Computed values

With optB88-vdW//rev-vdW-DF2, we obtain for Ru(acac)2(CO)2 adsorbed on Ru(0001) precovered with 13.2 Al per nm² (1.59 nm² cell, acac: acetylacetonate) (remark: the same calculation in rev-vdW-DF2 missed its lab check on clean surfaces; the surface itself rearranges; the search may have missed a lower arrangement of the layer; it binds differently on the clean surface) a weakening of adsorption relative to the clean surface (positive if weaker) of -0.93 eV.
With optB88-vdW//rev-vdW-DF2, we obtain for H2 adsorbed on (CH3)3CN-precovered Mo(321) with 3.0 (CH3)3CN per nm² (1.67 nm² cell) (remark: the same calculation in rev-vdW-DF2 missed its lab check on clean surfaces; the layer rearranges into a higher form than its reference, and a lower one may exist; an adsorbed state may be short-lived; it may split as it lands; the layer has a lower arrangement that the search missed; the search may have missed a lower arrangement of the layer; the clean surface's cell may differ in width) a weakening of adsorption relative to the clean surface (positive if weaker) of 0.25 eV.